r2SCAN predicts that a Zr-for-W substitution (Zr_W) (next to 4 Ge and 6 Si) in WSiGe [Pmmn, #59] (25% Zr substitution) has a lattice parameter a of 3.302 Å, a unit cell dimension b of 8.191 Å, a lattice parameter c of 6.638 Å, an average nearest-neighbor distance at the 10-coordinate dopant site of 2.760 Å and a relative change in mean atomic volume of 5.029 %.

PBE predicts that a neutral Pb interstitial in Au4PbBi [F-43m] (24-atom cell) has a maximum change in position of a host atom of 1.495 Å.

PBEsol gives CaTe2 [Pa-3] a CBM effective mass of 0.99 m_e.

MACE-MPA-0+D3(BJ) (machine-learned potential) gives MgTaVO6 [Amm2, #38] a cell volume per atom of 16.2 Å³/atom.